First-principles data

* Bi$_{3}$LaS$_{6}$ (P2$_{1}$/m): HSE06 with spin–orbit coupling undoped Seebeck coefficient α at 900 K (scattering rate ∝ DOS) -516 uV/K
* WSeS (P-6m2): r2SCAN with spin–orbit coupling (remark: The undoped crystal's own electrons and holes change the coefficient by 10 μV/K or more up to 10¹⁸ per cm³ at 600 K and up to 10¹⁹ at 900 K, and the second set's often at heavier doping and lower temperature too. Those values hang on the gap, and on giving electrons and holes the same relaxation time. r2SCAN usually makes a gap too narrow. HSE06 gives these bands a gap of 0.98 eV) undoped Seebeck coefficient α at 600 K (scattering rate ∝ DOS) -162 uV/K, undoped Seebeck coefficient α at 900 K (scattering rate ∝ DOS) -143 uV/K
* CuInGeSe4 (I-4): r2SCAN with spin–orbit coupling (remark: The undoped crystal's own electrons and holes change the coefficient by 10 μV/K or more up to 10¹⁸ per cm³ at 900 K, and the second set's often at heavier doping and lower temperature too. Those values hang on the gap, and on giving electrons and holes the same relaxation time. r2SCAN usually makes a gap too narrow. HSE06 gives these bands a gap of 1.64 eV) undoped Seebeck coefficient α at 600 K (scattering rate ∝ DOS) -837 uV/K, undoped Seebeck coefficient α at 900 K (scattering rate ∝ DOS) -545 uV/K
* Ag$_{3}$AsSe$_{4}$ (I$\bar{4}$2m): r2SCAN with spin–orbit coupling (remark: The undoped crystal's own electrons and holes change the coefficient by 10 μV/K or more up to 10¹⁹ per cm³ at 300 K, up to 10²⁰ at 600 K and up to 10²⁰ at 900 K, and the second set's often at heavier doping and lower temperature too. Those values, of which some even have their sign reversed, hang on the gap, and on giving electrons and holes the same relaxation time. r2SCAN usually makes a gap too narrow. HSE06 gives these bands a gap of 0.56 eV) undoped Seebeck coefficient α at 300 K (scattering rate ∝ DOS) -12 uV/K, undoped Seebeck coefficient α at 600 K (scattering rate ∝ DOS) -4 uV/K, undoped Seebeck coefficient α at 900 K (scattering rate ∝ DOS) 5 uV/K
* ordered AlSb$_{0.5}$As$_{0.5}$ (P$\bar{4}$m2): r2SCAN with spin–orbit coupling (remark: The undoped crystal's own electrons and holes change the coefficient by 10 μV/K or more up to 10¹⁸ per cm³ at 900 K, and the second set's often at heavier doping and lower temperature too. Those values hang on the gap, and on giving electrons and holes the same relaxation time. r2SCAN usually makes a gap too narrow. HSE06 gives these bands a gap of 1.14 eV) undoped Seebeck coefficient α at 600 K (scattering rate ∝ DOS) -597 uV/K, undoped Seebeck coefficient α at 900 K (scattering rate ∝ DOS) -427 uV/K
* Hf$_{3}$N$_{4}$ (hafnium(IV) nitride) (C2/m): HSE06 with spin–orbit coupling undoped Seebeck coefficient α at 900 K (scattering rate ∝ DOS) -752 uV/K
* BaH$_{3}$NaPd (P6$_{3}$/mmc): r2SCAN with spin–orbit coupling undoped Seebeck coefficient α at 900 K (scattering rate ∝ DOS) -114 uV/K
* CrGa4 (Im-3m): r2SCAN with spin–orbit coupling (remark: The undoped crystal's own electrons and holes change the coefficient by 10 μV/K or more up to 10²¹ per cm³ at 300 K, up to 10²¹ at 600 K and up to 10²¹ at 900 K, and the second set's often at heavier doping and lower temperature too. Those values hang on the overlap, and on giving electrons and holes the same relaxation time. HSE06 gives these bands no gap) undoped Seebeck coefficient α at 300 K (scattering rate ∝ DOS) -31 uV/K, undoped Seebeck coefficient α at 600 K (scattering rate ∝ DOS) -54 uV/K, undoped Seebeck coefficient α at 900 K (scattering rate ∝ DOS) -59 uV/K
* ZrNiGe (Pnma): HSE06 with spin–orbit coupling undoped Seebeck coefficient α at 300 K (scattering rate ∝ DOS) -10 uV/K, undoped Seebeck coefficient α at 600 K (scattering rate ∝ DOS) -9 uV/K, undoped Seebeck coefficient α at 900 K (scattering rate ∝ DOS) -10 uV/K
* Sn2TeS6 (P-31m): HSE06 with spin–orbit coupling undoped Seebeck coefficient α at 900 K (scattering rate ∝ DOS) 39 uV/K
* Sr3InP3 (Pnma): r2SCAN with spin–orbit coupling (remark: The undoped crystal's own electrons and holes change the coefficient by 10 μV/K or more up to 10¹⁸ per cm³ at 900 K, and the second set's often at heavier doping and lower temperature too. Those values hang on the gap, and on giving electrons and holes the same relaxation time. r2SCAN usually makes a gap too narrow. HSE06 gives these bands a gap of 1.42 eV) undoped Seebeck coefficient α at 600 K (scattering rate ∝ DOS) -664 uV/K, undoped Seebeck coefficient α at 900 K (scattering rate ∝ DOS) -557 uV/K
* GaInSe$_{4}$Zn (I$\bar{4}$): r2SCAN with spin–orbit coupling undoped Seebeck coefficient α at 900 K (scattering rate ∝ DOS) -899 uV/K
* CdSiP2 (I-42d): r2SCAN with spin–orbit coupling undoped Seebeck coefficient α at 900 K (scattering rate ∝ DOS) -774 uV/K
* AsRhSb (P2$_{1}$/c): HSE06 with spin–orbit coupling undoped Seebeck coefficient α at 300 K (scattering rate ∝ DOS) -130 uV/K, undoped Seebeck coefficient α at 600 K (scattering rate ∝ DOS) -84 uV/K, undoped Seebeck coefficient α at 900 K (scattering rate ∝ DOS) -21 uV/K
* AlAsGa$_{2}$Te$_{3}$ (Cm): r2SCAN with spin–orbit coupling (remark: The undoped crystal's own electrons and holes change the coefficient by 10 μV/K or more up to 10¹⁹ per cm³ at 600 K and up to 10¹⁹ at 900 K, and the second set's often at heavier doping and lower temperature too. Those values, of which some even have their sign reversed, hang on the gap, and on giving electrons and holes the same relaxation time. r2SCAN usually makes a gap too narrow. HSE06 gives these bands a gap of 0.75 eV) undoped Seebeck coefficient α at 300 K (scattering rate ∝ DOS) -376 uV/K, undoped Seebeck coefficient α at 600 K (scattering rate ∝ DOS) -227 uV/K, undoped Seebeck coefficient α at 900 K (scattering rate ∝ DOS) -156 uV/K
* InSe$_{3}$ (P1): HSE06 with spin–orbit coupling undoped Seebeck coefficient α at 900 K (scattering rate ∝ DOS) -746 uV/K
* CsCl-type IrSc: HSE06 with spin–orbit coupling undoped Seebeck coefficient α at 300 K (scattering rate ∝ DOS) 26 uV/K, undoped Seebeck coefficient α at 600 K (scattering rate ∝ DOS) 61 uV/K, undoped Seebeck coefficient α at 900 K (scattering rate ∝ DOS) 76 uV/K
* Pd$_{2}$SbY (Fm$\bar{3}$m): HSE06 with spin–orbit coupling undoped Seebeck coefficient α at 300 K (scattering rate ∝ DOS) -11 uV/K, undoped Seebeck coefficient α at 600 K (scattering rate ∝ DOS) -2 uV/K, undoped Seebeck coefficient α at 900 K (scattering rate ∝ DOS) 3 uV/K
* As$_{2}$STe$_{2}$ (R$\bar{3}$m): r2SCAN with spin–orbit coupling (remark: The undoped crystal's own electrons and holes change the coefficient by 10 μV/K or more up to 10¹⁸ per cm³ at 600 K and up to 10¹⁹ at 900 K, and the second set's often at heavier doping and lower temperature too. Those values hang on the gap, and on giving electrons and holes the same relaxation time. r2SCAN usually makes a gap too narrow. HSE06 gives these bands a gap of 0.81 eV) undoped Seebeck coefficient α at 600 K (scattering rate ∝ DOS) -456 uV/K, undoped Seebeck coefficient α at 900 K (scattering rate ∝ DOS) -296 uV/K
* AlInSe$_{4}$Zn (I$\bar{4}$): r2SCAN with spin–orbit coupling undoped Seebeck coefficient α at 900 K (scattering rate ∝ DOS) -995 uV/K
* RuSi$_{2}$ (Cmce): HSE06 with spin–orbit coupling undoped Seebeck coefficient α at 600 K (scattering rate ∝ DOS) 932 uV/K, undoped Seebeck coefficient α at 900 K (scattering rate ∝ DOS) 617 uV/K
* spinel MgRh2O4 (Fd-3m): r2SCAN with spin–orbit coupling (remark: The undoped crystal's own electrons and holes change the coefficient by 10 μV/K or more up to 10¹⁸ per cm³ at 900 K, and the second set's often at heavier doping and lower temperature too. Those values hang on the gap, and on giving electrons and holes the same relaxation time. r2SCAN usually makes a gap too narrow. HSE06 gives these bands a gap of 3.12 eV; The holes are so heavy that they may hop rather than move in bands, which the calculation assumes) undoped Seebeck coefficient α at 900 K (scattering rate ∝ DOS) -901 uV/K
* As$_{4}$HfNi$_{2}$Pd$_{2}$TiZr (Pm): r2SCAN with spin–orbit coupling (remark: The undoped crystal's own electrons and holes change the coefficient by 10 μV/K or more up to 10²⁰ per cm³ at 300 K, up to 10²¹ at 600 K and up to 10²¹ at 900 K, and the second set's often at heavier doping and lower temperature too. Those values, of which some even have their sign reversed, hang on the overlap, and on giving electrons and holes the same relaxation time. r2SCAN can close a real gap. HSE06 gives these bands no gap) undoped Seebeck coefficient α at 300 K (scattering rate ∝ DOS) 5 uV/K, undoped Seebeck coefficient α at 600 K (scattering rate ∝ DOS) 17 uV/K, undoped Seebeck coefficient α at 900 K (scattering rate ∝ DOS) 28 uV/K
* MgB$_{7}$ (magnesium heptaboride) (Imma): r2SCAN with spin–orbit coupling undoped Seebeck coefficient α at 900 K (scattering rate ∝ DOS) -614 uV/K
* Hg3ZnS4 (P-43m): HSE06 with spin–orbit coupling undoped Seebeck coefficient α at 600 K (scattering rate ∝ DOS) -818 uV/K, undoped Seebeck coefficient α at 900 K (scattering rate ∝ DOS) -529 uV/K
* ordered Mg$_{0.5}$Zn$_{0.5}$SiP$_{2}$ (I$\bar{4}$): r2SCAN with spin–orbit coupling undoped Seebeck coefficient α at 900 K (scattering rate ∝ DOS) -818 uV/K
* orthorhombic silicon phosphide (Cmc2$_{1}$): r2SCAN with spin–orbit coupling undoped Seebeck coefficient α at 900 K (scattering rate ∝ DOS) -307 uV/K
* NiPd3S4 (P42/m): r2SCAN with spin–orbit coupling (remark: The undoped crystal's own electrons and holes change the coefficient by 10 μV/K or more up to 10¹⁸ per cm³ at 300 K, up to 10²⁰ at 600 K and up to 10²¹ at 900 K, and the second set's often at heavier doping and lower temperature too. Those values, of which some even have their sign reversed, hang on the gap, and on giving electrons and holes the same relaxation time. r2SCAN usually makes a gap too narrow. HSE06 gives these bands a gap of 1.06 eV) undoped Seebeck coefficient α at 300 K (scattering rate ∝ DOS) -416 uV/K, undoped Seebeck coefficient α at 600 K (scattering rate ∝ DOS) -249 uV/K, undoped Seebeck coefficient α at 900 K (scattering rate ∝ DOS) -170 uV/K
* GaNO$_{2}$Zn$_{2}$ (Cmc2$_{1}$): r2SCAN with spin–orbit coupling undoped Seebeck coefficient α at 900 K (scattering rate ∝ DOS) -839 uV/K
* NaSmTe$_{2}$ (R$\bar{3}$m): r2SCAN with spin–orbit coupling (remark: The undoped crystal's own electrons and holes change the coefficient by 10 μV/K or more up to 10¹⁸ per cm³ at 900 K, and the second set's often at heavier doping and lower temperature too. Those values hang on the gap, and on giving electrons and holes the same relaxation time. r2SCAN usually makes a gap too narrow. In the DFT code and without spin-orbit coupling, HSE06 gives these bands a gap of 1.72 eV) undoped Seebeck coefficient α at 600 K (scattering rate ∝ DOS) 303 uV/K, undoped Seebeck coefficient α at 900 K (scattering rate ∝ DOS) 115 uV/K
* AgIn$_{3}$Sb$_{2}$Te$_{2}$ (P$\bar{4}$m2): HSE06 with spin–orbit coupling undoped Seebeck coefficient α at 300 K (scattering rate ∝ DOS) -432 uV/K, undoped Seebeck coefficient α at 600 K (scattering rate ∝ DOS) -205 uV/K, undoped Seebeck coefficient α at 900 K (scattering rate ∝ DOS) -138 uV/K
* O$_{6}$PtSr$_{2}$Ti (I4/m): r2SCAN with spin–orbit coupling (remark: The undoped crystal's own electrons and holes change the coefficient by 10 μV/K or more up to 10¹⁸ per cm³ at 900 K, and the second set's often at heavier doping and lower temperature too. Those values hang on the gap, and on giving electrons and holes the same relaxation time. r2SCAN usually makes a gap too narrow. HSE06 gives these bands a gap of 2.48 eV) undoped Seebeck coefficient α at 600 K (scattering rate ∝ DOS) -1060 uV/K, undoped Seebeck coefficient α at 900 K (scattering rate ∝ DOS) -727 uV/K